Compound & Symmetry & System & Method & Remark & Result \\
\hline
pristine Ru(0001) & - & band of the in-plane vibration of H bonded to three Ru (the higher in wavenumber of 2 such; one mode per cell) at the reacting site after the step aniline → NHPh* + H* (aniline dissociates at a bond to H), in-plane cell area of 1.0 nm² & rev-vdW-DF2 & not checked against measurements; the product may have lower forms & per-cell infrared absorption intensity for light polarized normal to the surface 0.8 km/mol \\
zircon-type hafnium orthosilicate & - & aluminum at an interstitial site, in the lowest-energy configuration along its migration path & PBEsol & not checked against measurements & lowest principal value of the elastic dipole tensor for q = +3, E$_{F}$ = E$_{VBM}$ (positive = expansive) 7.1 eV; middle eigenvalue of the elastic dipole tensor, charge state +3, E$_{F}$ at the valence band maximum (positive for lattice expansion) 11.0 eV; maximum eigenvalue of the elastic dipole tensor P$_{ij}$ for q = +3 and E$_{F}$ = E$_{VBM}$ (positive = expansive) 18.9 eV \\
nickel monoaluminide (NiAl) & Pm$\bar{3}$m, #221 & ruthenium diffusion via vacancies, substitutional on the Ni site, paired with V_Ni & r2SCAN & - & μ(Ru) at the transition state 0.0 Bohr magnetons; V$_{rel}$ (saddle point) 5.1 Å3; closest Ru-Al contact in the saddle-point configuration 2.34 Å \\
W-doped stepped Mo(321) (one dopant atom on the Mo site 4.0 Å below the surface) & - & - & r²SCAN+rVV10 on rescaled rev-vdW-DF2 geometries & the same calculation in rev-vdW-DF2 missed its lab check on pure metals & substitution energy E$_{sub}$ (W on the Mo site, elemental solid reference states) 0.02 eV \\
gas-phase dissociative ionization e⁻ + RuMeCl3 → RuCl3 + CH3⁺ + 2 e⁻ & - & - & ωB97M-V//ωB97X-D3(BJ) & not checked against measurements; a ground state's spin is unsure & E$_{th}$ (thermochemical, 0 K) 11.78 eV \\
diamond (carbon) & - & sulfur substitutional, defects of charge +2 at 1 × 10²⁰ cm⁻³, no scattering by free electrons or holes & PBEsol (partly with r²SCAN force constants) + T-matrix and Boltzmann transport & the same calculation in r2SCAN missed its lab check on dopants that give free carriers; from a small supercell, whose images affect the defect strongly & avg. phonon-defect scattering rate (ΔIFC only, f = 4 THz) 0.030 ns⁻¹; avg. phonon-defect scattering rate (ΔIFC only, f = 6 THz) 0.17 ns⁻¹; avg. phonon-defect scattering rate (ΔIFC only, f = 8 THz) 0.58 ns⁻¹; avg. phonon-defect scattering rate (ΔIFC only, f = 12 THz) 3.5 ns⁻¹; avg. phonon-defect scattering rate (ΔIFC only, f = 16 THz) 23 ns⁻¹; avg. phonon-defect scattering rate (ΔIFC only, f = 24 THz) 35 ns⁻¹ \\
metal–ferroelectric–metal stack (P4mm PbTiO$_{3}$ (001) film, CoAl (001) electrodes with Co termination, short-circuited) & - & 17-cation-layer film, PbO termination, CsCl-structured CoAl strained to the film lattice, abrupt monodomain model & PBEsol on r²SCAN+rVV10 geometries & not checked against measurements; sensitive to spin; carriers spilled into the film in r2SCAN+rVV10, so barriers and fields reflect a pinned band edge, not the interface & E$_{z}$ in the film (+z along the out-of-plane polarization) -2.2 MV/cm \\
aluminum nitride (AlN) & - & sulfur at the nitrogen position, energetically preferred configuration in each charge state & r2SCAN & not checked against measurements & minimum principal component of the elastic dipole tensor for q = 0 (positive = expansive) 17.5 eV; intermediate principal elastic dipole component, charge 0 (sign convention: positive = expansive) 18.7 eV; highest principal component of the elastic dipole tensor, P$_{max}$ (charge state 0, positive for expansion of the host) 21.3 eV \\
amorphous Al2O3 with 7.2 OH per nm² & - & surface O atom (bonded to 3 Al; accepting an H bond from O; 2.9 Å below the adsorbate-free surface's top heavy atom) beside intact adsorbed Si2Cl6, coverage 0.90 per nm² & r²SCAN ΔSCF on r²SCAN+rVV10 geometries & its lab check passed, but had no case like this; one small patch, and a learned potential made the glass; the surface is metastable, as it has a lower form; a bond of the surface opens & binding energy E$_{b}$ of the oxygen 1s level with respect to the vacuum level of the surface without adsorbates (calibrated to one measured line) 535.99 eV; XPS chemical shift of O 1s from the substrate component -0.04 eV; initial-state contribution to the substrate-referenced oxygen 1s binding-energy shift -0.08 eV; ΔBE_final(O 1s) vs. substrate peak 0.04 eV \\
gas-phase reaction InI3 → InI2 + I & - & - & ωB97M-V//PBE0-D3(BJ) & not checked against measurements & enthalpy of bond dissociation at 298 K 238.6 kJ/mol; Gibbs free energy change of the reaction at 298 K and 1 bar 196 kJ/mol; Gibbs free energy change of the reaction at 500 K and 1 bar 165 kJ/mol; Gibbs free energy change of the reaction at 700 K and 1 bar 134 kJ/mol \\
pre-reaction adduct for gas-phase formation of Al(CH$_{3}$)$_{2}$Cl and Si(CH$_{3}$)(OSiH$_{3}$)$_{3}$ from Al(CH$_{3}$)$_{3}$ and SiCl(OSiH$_{3}$)$_{3}$ & - & singlet; second reactant: a molecular model of a chloride; surface modeled: silica & r²SCAN-D4//ωB97X-D3(BJ) & not checked against measurements & relative enthalpy at 298 K (vs. separated reactants) -49.0 kJ/mol \\
V(NMe2)4 adsorbed on α-cristobalite SiO2(101) with 4.9 single silanols per nm² & - & molecularly adsorbed at 0.61 per nm² & HSE06-D3//r²SCAN+rVV10 & the same calculation in r2SCAN+rVV10 missed its lab check; at best metastable, as a reacted form is lower in r2SCAN+rVV10 & adsorption energy, negative when adsorption is favourable -0.99 eV \\
K–Y pair (neutral atoms, isolated) & - & lowest electronic state obtained, classical binary collision, repulsive part of the potential only, energy in the centre-of-mass frame & scalar-relativistic PBE0 & not checked against measurements & momentum-transfer cross section at 100 eV 4.41 Å²; momentum-transfer cross section at 300 eV 2.56 Å²; momentum-transfer cross section at 1000 eV 1.25 Å²; momentum-transfer cross section at 3000 eV 0.599 Å² \\
copper (Cu) & Fm$\bar{3}$m, #225 & Ru impurity on the (111) surface, 12.4 Å terraces separated by type-A steps on unreconstructed (557), with one Ru atom adsorbed in a threefold fcc terrace hollow for every 7.6 Å of step & PBEsol & - & height relative to the unrelaxed terrace 1.76 Å; d$_{min}$(Ru-Cu) 2.38 Å \\
Ti on the Si sublattice at the (113) twin in C54 TiSi$_{2}$ & - & 1.4 at./nm² of solute, a < b < c & LAK + Landauer transport & the same calculation in r2SCAN missed its lab check on pure metals' clean boundaries; may not be converged & solute-induced increase in specific grain boundary resistance 0.080 fΩ m²; RA 1.74 fΩ m²; mean electron reflectivity 51.3 %; Landauer conductance per unit area 0.2945 ×10¹⁵ S/m² \\
polar orthorhombic (Pca21) HfO2 with Zr on 75% of the cation sites & - & stress-free, one quasi-random Zr24Hf8O64 cell, single domain, axis 1 the long one and 3 along the polarization as counted from fluorite & r²SCAN+rVV10 & not checked against measurements & d33 -2.5 pm/V; d31 -2.4 pm/V; d32 -2.7 pm/V; d15 -2.7 pm/V; d24 7.8 pm/V; d33,f (clamped film, along c) -4.15 pm/V \\